(110) Ba2Ir3O9 surface [I23, No. 197], terminated by O over O; r²SCAN; work function φ 4.9 eV